Calculated properties

Calculations on Ba2CaSeO6 (Fm-3m) with MS2 yield a volume of 13.8 Å^3/atom.
Calculations on Sr2GeO4 (Fddd) with AM05 yield a volume of 16.1 Å^3/atom.
With SevenNet-l3i5 (machine-learned potential), we obtain for VWO2 (R-3m) a volume of 10.5 Å^3/atom.
With r2SCAN+rVV10, we obtain for Al2S3 (R-3c) (at 4 GPa) a volume of 16.5 Å^3/atom.
With HSE06, we obtain for TiTa2Ru5Al2 (P4/mmm) a volume of 14.4 Å^3/atom.
With r²SCAN, we obtain for tetragonal Al$_{3}$As$_{2}$N (I$\bar{4}$m2, No. 119) (under uniaxial strain of +0.75% in the [110] direction) a volume of 17.8 Å^3/atom.
With r²SCAN, we obtain for tetragonal Cl$_{5}$NbRb$_{2}$Se (I4mm, No. 107) a volume of 29.4 Å^3/atom.
Calculations on tetragonal Ba$_{2}$I$_{2}$MgS$_{2}$ (I4/mmm, No. 139) with PBEsol+D3(BJ) yield a volume of 29.5 Å^3/atom.
With r²SCAN, we obtain for tetragonal HfLi$_{3}$Ti$_{2}$ (P4/mmm, No. 123) a volume of 17.2 Å^3/atom.
With MACE-MPA-0+D3(BJ) (machine-learned potential), we obtain for trigonal S$_{2}$Se$_{4}$Sn$_{2}$Zr (P3m1, No. 156) (under uniaxial strain of -1.2% in the [0001] direction) a volume of 24.1 Å^3/atom.
Calculations on LaIrPt (P-6m2) with PBEsol yield a volume of 21.9 Å^3/atom.
Calculations on orthorhombic BaInPtSn$_{2}$ (Imm2, No. 44) with SG4 yield a volume of 26.2 Å^3/atom.
With PBEsol, we obtain for tetragonal Ag$_{2}$Au$_{4}$CdZn (I4/mmm, No. 139) (under uniaxial strain of +3% in the [110] direction) a volume of 16.9 Å^3/atom.
Calculations on monoclinic AlAuS$_{2}$ (C2/c, No. 15) with PET-OMat-S (machine-learned potential) yield a volume of 19.4 Å^3/atom.
With PET-MAD-S 1.6+D3(BJ) (machine-learned potential), we obtain for monoclinic Ag$_{4}$Fr$_{2}$Rb$_{2}$Se$_{3}$Te (Cm, No. 8) a volume of 32.2 Å^3/atom.
With PBEsol, we obtain for cubic FeGeRhRu (F$\bar{4}$3m, No. 216) a volume of 13.1 Å^3/atom.